a single Sb adatom on Si(111), with one F on each top Si atom; r2SCAN+rVV10 (remark: an idealized termination); minimum adatom–F distance at the TS of the lowest-barrier hop 3.52 angstrom; vertical distance above the clean surface's outermost atom at the saddle of the minimum-barrier hop 2.98 angstrom; q_Bader(TS), lowest-barrier hop 0.05 e; abs(μ_spin) on the adatom (Hirshfeld, easiest-hop saddle) 2.90 μ_B